Computed values

When the gas-phase ion-pair formation e⁻ + dmae → (CH3)2NCH2CHO⁺ + H⁻ + e⁻ (parent molecule: 2-dimethylaminoethoxyl radical) is calculated with r2SCAN-D4//ωB97X-D3(BJ) (remark: not checked against measurements), the thermochemical threshold E_th(0 K) is 7.96 eV.

We ran r2SCAN-D4//ωB97X-D3(BJ) on the gas-phase dissociative ionization e⁻ + SbClBr → SbCl⁺ + Br + 2 e⁻ (remark: not checked against measurements) and found that its thermochemical threshold E_th(0 K) is 11.25 eV.

We ran r2SCAN-D4//ωB97X-D3(BJ) on the gas-phase dissociative electron attachment e⁻ + Si(OMe)3(OPh) → Si(OMe)3⁻ + OPh (remark: not checked against measurements) and found that its thermochemical threshold E_th(0 K) is 3.03 eV.

We ran CCSD(T)//ωB97X-D3(BJ) on the gas-phase dissociative ionization e⁻ + BuPO3H2 → CH3CH2CH2CH2P(O)OH + OH⁺ + 2 e⁻ (parent molecule: butylphosphonic acid) (remark: not checked against measurements) and found that its thermochemical threshold E_th(0 K) is 18.07 eV.

When the gas-phase dissociative electron attachment e⁻ + Ta(NtBu)(OH) → Ta(OH)⁻ + NtBu is calculated with PBE0-D3(BJ)//ωB97X-D3(BJ) (remark: not checked against measurements), the thermochemical threshold E_th(0 K) is 5.49 eV.

When the gas-phase dissociative electron attachment e⁻ + ZrCpBr → ZrCp⁻ + Br is calculated with ωB97M-V//ωB97X-D3(BJ) (remark: not checked against measurements; spin-contaminated), the thermochemical threshold E_th(0 K) is 4.28 eV.

When the gas-phase dissociative electron attachment e⁻ + Hf(SiMe3)Cl3 → HfCl3⁻ + SiMe3 is calculated with r2SCAN-D4//ωB97X-D3(BJ) (remark: not checked against measurements), the thermochemical threshold E_th(0 K) is 1.42 eV.

We ran B2GP-PLYP-D3(BJ)//ωB97X-D3(BJ) on the gas-phase dissociative electron attachment e⁻ + Ir(OMe)2 → Ir(OMe) + OCH3⁻ (remark: not checked against measurements; a ground state's spin is unsure) and found that its thermochemical threshold E_th(0 K) is 2.22 eV.